First-principles data

According to r2SCAN meta-GGA, the (111) facet of SrPdO3 [C2221] (top layer O, then SrO and, on the other side, top layer SrO2, then Pd) has a γ_avg of 1.10 J/m^2, an occupied surface-state energy relative to the VBM of 0.33 eV, a depth of empty surface states below the conduction band minimum of 0.29 eV and an average isotropic surface stress (positive = tensile) of 0.5 N/m. According to HSE06 hybrid DFT, interstitial Te in Cd7ZnTe8 [F-43m] has a (1+/0) thermodynamic transition level above the valence band edge of 0.30 eV and a donor ionization energy (1+/0) of 1.30 eV. At the r2SCAN with HSE06 band edges level, substitutional arsenic on the sulfur site (AsS) in YPS [Pnma] (crystallographic site 4c, frac. coords. [0.49, 0.25, 0.69]) shows a zero-phonon line for hole capture in charge state -1 of 0.58 eV, a lattice relaxation energy for hole capture by the -1 charge state of 0.29 eV, a mean energy of the phonons coupled to hole capture by a centre of charge -1 of 18 meV, a lower bound to the Huang-Rhys S factor for hole capture at a centre in charge state -1 of 15.9 and a classical hole capture barrier (q = -1) of 0.07 eV. According to DD-RSH-CAM, a hydrogen interstitial defect (H_{i}) in kermesite (Sb2OS2) has a (1+/0) thermodynamic transition level above the valence band edge of 2.16 eV and a donor ionization energy (1+/0) of 0.01 eV.